Task: estimate the transition-state theory on ωB97M-V//r2SCAN+rVV10 result for the reaction [C2H2N3]* + Ru(tmm)(CO)3 → [C2H2N3]Ru(tmm)(CO)2* + CO (Ru(tmm)(CO)3 = tricarbonyl(trimethylenemethane)ruthenium) at a full inhibitor layer of 1,2,4-triazole (bound by triazole + OH* → C2H2N3* + H2O; 3.4 per nm²), less one molecule per cell, on amorphous SiO2 with 4.1 OH per nm² (1.45 nm² cell, gas at 10 Pa) (remark: not checked against measurements; one patch of a glass that a learned potential made; the slab has a lower form; with estimated vibrations).
Answer: lg(k_des/s⁻¹) for gaseous product desorption, T = 250 °C 13.0